DFT results

According to PET-OMat-S (machine-learned potential), Nb_Ga^{0} in Hf3Nb2Ga3 in P6_3/mcm, #193 (32-atom host supercell, chemical potentials taken from the elemental phases) has an E_form of 2.0 eV.
According to DFT (PBEsol), S_Se^{0} in Sn3S2Se in P-3m1, #164 (24-atom host supercell, chemical potentials taken from the elemental phases) (remark: doubtful) has an E_form of 0.0 eV.